Computed values

Crystal  Symmetry  System  Functional  Remark  Result
intermediate 1 in the scission of the Ge-O bond of GeO2 (cluster model Ge(OH)2F-OGe(OH)3) by HF in an aqueous medium  -  3 further explicit waters, etchant at 1 mol/L, associative path; at this point: adduct  ωB97M-V/SMD//B3LYP-D4  -  Wiberg index of the scissile Ge–O bond to the leaving group 0.69; IAO charge on the central Ge atom 1.80 e; net atomic charge of the leaving O from IAO population analysis -0.94 e
amorphous HfO2 with 6.7 OH per nm²  -  reaction benzotriazole → C6H4N3* + H* (by N-H scission), 1.19 nm² cell  ωB97M-V//r²SCAN+rVV10  r2SCAN+rVV10 missed its lab check on barriers; one patch of a glass that a learned potential made  ΔE‡ (from the adsorbed state) 0.19 eV; saddle-point energy relative to the isolated reactants -1.44 eV
reaction Rh(acac)(cod)* → Rh(cyclo[CH2CH2CHCHCH2CHCHCH])(acac)* + H* on Rh(111) precovered with 5.7 NH per nm²  -  1.57 nm² cell, acac: acetylacetonate, cod: 1,5-cyclooctadiene  RPBE//rev-vdW-DF2  the reactant is unbound in this method, so this means little  ETS − EIS, with the adsorbed reactant as initial state 3.74 eV
alpha-Al2O3  R-3c  Br migration by the interstitial mechanism, path: the lowest for long-range travel, charge +1  PBEsol  a rival form or path lies close; not checked against measurements  minimum eigenvalue of ΔPij = Pij(saddle) − ⟨Pij(ground state)⟩, averaged over orientations, P being the elastic dipole tensor (positive for expansion) -18.8 eV; ΔP2 (ΔP1 ≤ ΔP2 ≤ ΔP3), principal values of the saddle-point elastic dipole minus the orientation-averaged ground-state dipole, positive = expansive -2.5 eV; largest principal value of the saddle-point elastic dipole tensor relative to the orientationally averaged ground-state dipole tensor (positive for lattice expansion) 15.1 eV